Simulation summary

At the PET-MAD-S 1.6 (machine-learned potential) level, wurtzite BeTe (+2.4% biaxial strain in the (0001) plane, other dimensions held) shows an energy relative to the unstrained cell of 10.81 meV/atom and a mean in-plane stress, positive in tension of 3.017 GPa. At the rev-vdW-DF2 level, Sc3Ru2Pt (#65) (remark: doubtful: it includes the strain energy of another functional's geometry) shows an energy of formation of -0.84 eV/atom.